ZnO (space group Pnma), (100) surface, 19.8 Å film; DFT (PBEsol); E_vac − E_VBM: 5.97 eV; vs observed: ZnO (P63mc): ionisation energy 7.92 eV